Calculated properties

| crystal | space group | case | functional | remark | result |
|---|---|---|---|---|---|
| LaSb2 | P4/nmm | (100) surface, 13.6 Å film | DFT (LDA) | - | density of states within about 0.2 eV of the Fermi energy 0.479 states/eV per atom |
| TaTi2Si3 | P2/m, monoclinic | - | DFT (PBEsol) | - | density of states within about 0.2 eV of the Fermi energy 0.605 states/eV per atom; polycrystalline shear modulus in the Voigt-Reuss-Hill approximation 61.36 GPa; E_Hill 162.4 GPa; νH 0.324; vL (polycrystal) 5.872 km s⁻¹; S-wave velocity of the polycrystalline material 2.999 km s⁻¹ |
| V2MoTe6 | C2/m, monoclinic | atomically thin sheet, 2 monolayers | TASK | doubtful | density of states within about 0.2 eV of the Fermi energy 0.276 states/eV per atom |
| EuCu2Si2 | I4/mmm, tetragonal | - | DFT (PBEsol) | - | density of states within about 0.2 eV of the Fermi energy 1.336 states/eV per atom; degree of spin polarisation around EF 76.27 %; largest local magnetic moment (spin contribution) 6.393 Bohr magnetons |
| PdAuAg4 | C2/m | (100) surface, 4.3 Å film | r2SCAN+SOC | - | density of states within about 0.2 eV of the Fermi energy 0.308 states/eV per atom |
| Hf2Nb2Zn | I4/mmm | (110) surface, 9.4 Å film | DFT (LDA) | - | density of states within about 0.2 eV of the Fermi energy 1.025 states/eV per atom |
| V2W5 | C2/m, monoclinic | - | DFT (r2SCAN) | - | density of states within about 0.2 eV of the Fermi energy 0.417 states/eV per atom |
| Nb3V5 | Cmmm, orthorhombic | (100) facet, 7.8 Å thin film | r2SCAN+D3(BJ)-ATM | - | density of states within about 0.2 eV of the Fermi energy 1.027 states/eV per atom |
| Au2Ga5 | - | (001) surface slab, ≈10-Å-thick layer with the outermost Au substituted by Cu, indices in the ordered crystal's lattice basis | DFT (PBEsol) | doubtful | density of states within about 0.2 eV of the Fermi energy 0.292 states/eV per atom |
| Ta3Al2 | P4/mbm, tetragonal | - | hybrid DFT (HSE06) | - | density of states within about 0.2 eV of the Fermi energy 0.230 states/eV per atom |
| molybdenum diphosphide (MoP2) | Cmc21, orthorhombic | (100) facet, 4.7 Å thin film | HISS | - | density of states within about 0.2 eV of the Fermi energy 0.420 states/eV per atom |
| ordered ScP0.5As0.5 | R-3m, rhombohedral | (11-20) facet, 7.5 Å thin film | DFT (r2SCAN) | - | density of states within about 0.2 eV of the Fermi energy 0.108 states/eV per atom |
| SrMg5In6 | - | (010) film, about 7 Å thick ({110} on the underlying tetragonal axes), with Al for the outermost In | DFT (r2SCAN) | doubtful | density of states within about 0.2 eV of the Fermi energy 0.524 states/eV per atom |
| In5Sn | R32, rhombohedral | (10-10) facet, 6.6 Å thin film | DFT (PBEsol) | - | density of states within about 0.2 eV of the Fermi energy 0.485 states/eV per atom |
| RhTeS2 | R-3m, rhombohedral | (11-20) facet, 10.6 Å thin film | DFT (r2SCAN) | - | density of states within about 0.2 eV of the Fermi energy 0.362 states/eV per atom |
| MoRuAl | I4mm | (110) surface, 10.4 Å film | DFT (PBEsol) | - | density of states within about 0.2 eV of the Fermi energy 0.609 states/eV per atom |
| Sc2CoSiGe | C2/m, monoclinic | (010) facet, 5.9 Å thin film | DFT (PBEsol) | - | density of states within about 0.2 eV of the Fermi energy 0.938 states/eV per atom |
| La2ScGe2 | P4/mbm, tetragonal | - | HISS+SOC | - | density of states within about 0.2 eV of the Fermi energy 0.531 states/eV per atom |
| Co2CuAl3 | P4/mmm, tetragonal | - | WC | - | density of states within about 0.2 eV of the Fermi energy 0.397 states/eV per atom |
| platinum dibismuthide (PtBi2) | Pnnm, orthorhombic | - | hybrid DFT (HSE06) | doubtful | density of states within about 0.2 eV of the Fermi energy 0.324 states/eV per atom |
| MnFe2 | Fmmm, orthorhombic | (001) facet, 17.9 Å thin film | DFT (PBEsol) | - | density of states within about 0.2 eV of the Fermi energy 1.213 states/eV per atom; degree of spin polarisation around EF 35.98 %; largest local magnetic moment (spin contribution) 2.201 Bohr magnetons |
| CaLa4Au5 | P4/mmm, tetragonal | (110) facet, 10.4 Å thin film | r2SCAN+SOC | - | density of states within about 0.2 eV of the Fermi energy 0.785 states/eV per atom |
| Nb3MoRu2 | P4/mmm, tetragonal | - | DFT (r2SCAN) | doubtful | density of states within about 0.2 eV of the Fermi energy 0.708 states/eV per atom |
| V3P | I-4, tetragonal | (100) facet, 11.6 Å thin film | hybrid DFT (HSE06) | - | density of states within about 0.2 eV of the Fermi energy 0.404 states/eV per atom |